Simulation summary

compound	symmetry	case	method	theoretical direct band gap [eV]	lab value
rutile (TiO2)	-	shear strain of +5.4% between the [110] and [001] directions	GFN1-xTB (tight binding)	1.448	unstrained TiO2 (rutile, P42/mnm): smallest direct gap = 3.2 eV
SnGeO4	Cmmm	+1.5% biaxial strain in the (010) plane	HSE06	1.943	-